Simulation summary

r2SCAN+D3(BJ) run on Cu2PbS4Zn (Pmn2_1) finished: computed bandgap energy = 0.00 eV
DFT-LDA run on ScAlO3 (R3c), +3% biaxial strain in the (0001) plane finished: ε_∞ (isotropic average) = 4.344, n_avg (long-wavelength limit, mean over directions) = 2.084, extraordinary minus ordinary refractive index = -0.086
GGA-PBEsol run on O7ScSi2Y (C2), (010)-plane biaxial strain: +3%, cell clamped out of plane finished: computed minimum direct band gap = 4.723 eV
MACE-MPA-0 (machine-learned potential) run on Nb2Se2STe, sheet, +2% uniaxial strain in its plane, at right angles to a shortest lattice vector, other dimensions held finished: elastic strain energy = 3.330 meV per atom, uniaxial stress (tension positive) = 1.515 N/m
GGA-PBE run on In4Ga2PAs5 (C2), +1.5% biaxial strain in the (001) plane finished: computed bandgap energy = 0.00 eV
GGA-PBE run on C5Ta4V (R-3m) finished: average DOS within approximately ±0.2 eV of the Fermi level = 0.397 states/eV per atom
GW (G0W0 from PBE) run on BaF4Hg (R-3m) finished: computed minimum direct band gap = 4.645 eV
AM05+SOC run on B2 RuSc, uniaxially strained by -1.5% along [110] finished: computed bandgap energy = 0.00 eV
PET-OMat-S (machine-learned potential) run on Ga3PAs2 (Pmm2), +2% biaxial strain in the (100) plane finished: elastic strain energy = 7.883 meV per atom, mean in-plane stress σ_∥ (positive = tensile) = 2.704 GPa
r2SCAN meta-GGA run on Au2InPbSn2 (R3m) finished: average volume per atom = 25.7 Å3/atom
HSE06@PBE run on GeSb2Te4, sheet, -1% uniaxial strain in its plane, at right angles to a shortest lattice vector (remark: doubtful) finished: E_vac − E_VBM = 4.65 eV
GGA-PBEsol run on lanthanum tantalate (LaTaO4) (Cmc2_1) finished: computed bandgap energy = 3.32 eV
vdW-DF-cx run on AgAuPd2 (C2/m) finished: transverse elastic wave velocity in the polycrystal = 1.951 km/s, θ_D^el = 260.5 K
GGA-PBEsol run on Cu2FeSnSe4 (Fmm2), -2.4% biaxial strain in the (100) plane, other dimensions held finished: net magnetic moment μ = 0.00 Bohr magnetons per atom
MACE-MPA-0+D3(BJ) (machine-learned potential) run on KLaHf2O6 (P4/mmm) finished: bulk modulus = 178 GPa
GFN1-xTB (tight binding) run on SnSiGe (Cm), +0.8% biaxial strain in the (100) plane finished: elastic strain energy = 1.289 meV per atom, mean in-plane stress σ_∥ (positive = tensile) = 0.980 GPa
r2SCAN meta-GGA run on thorium dodecaboride (ThB12) (Fm-3m), at 2.5 GPa (remark: without LO-TO splitting) finished: highest-frequency Γ mode without LO–TO splitting = 972 cm^-1
PET-OMat-S (machine-learned potential) run on Cr2NbO8Ti (Cmmm) finished: average volume per atom = 10.9 Å3/atom
GGA-PBEsol run on LiMg14BiO16 (P4/mmm), -1% biaxial strain in the (001) plane finished: computed bandgap energy = 2.37 eV
PET-OMat-S (machine-learned potential) run on CCr3N4Ta2 (Amm2) (remark: without LO-TO splitting) finished: highest-frequency Γ mode without LO–TO splitting = 725 cm^-1
GGA-PBE run on Br3CsTl (Pm-3m), uniaxially strained by +1.5% along [110] finished: average volume per atom = 40.7 Å3/atom
GGA-PBE run on ScTaPd2Pb2 (R3m) finished: ΔH_f = -0.28 eV atom⁻¹
PET-OMAD-S (machine-learned potential) run on Ga3Li (Pm-3m), -2.4% biaxial strain in the (111) plane, other dimensions held finished: min. optical phonon freq. at Γ (imag. as negative) = 82.01 cm^-1
GGA-PBEsol run on rock-salt barium telluride finished: Poisson's ratio ν_H in the Hill approximation = 0.264, longitudinal sound velocity v_l (polycrystalline) = 3.276 km/s, transverse elastic wave velocity in the polycrystal = 1.857 km/s, θ_D^el = 176.9 K
PBE0 run on InCl3 (P21/c) finished: computed bandgap energy = 5.08 eV
GGA-PBEsol run on MgZn3O4 (Amm2), -2% uniaxial strain along [100] finished: maximum distance from Zn to its first-shell neighbors = 2.016 Å, mean ε_trans = 0.919 %
PBE+U run on RbZnVF6 (Imma) finished: maximum atom-resolved spin moment = 1.900 μ_B
HSE06@PBE run on ordered Sn0.25Ge0.75O2 (C2), cell parameters taken from SnSi3O8 finished: computed bandgap energy = 4.59 eV
GGA-PBE run on InNaOS (Pmm2) finished: ΔH_f = -1.13 eV atom⁻¹
GGA-PBE run on ordered In1.5Al0.5O3 (R-3), 12% unlike-species pairs, R3 ordering finished: average volume per atom = 12.1 Å3/atom
Stillinger-Weber (force field) run on Hg6S2SeTe3 (Cm) (remark: without LO-TO splitting) finished: highest-frequency Γ mode without LO–TO splitting = 332 cm^-1
GGA-PBE run on gallium selenide (GaSe), 2D sheet, cell parameters taken from GaTe finished: E_vac − E_VBM = 5.58 eV